First-principles data

| Crystal | Symmetry | Theory | Calculated band gap [eV] |
|---|---|---|---|
| Na5BrI4 | I4/mmm | HSE | 4.69 |
| Li3Ag2AuAt6 | P31m | N12 | 0.89 |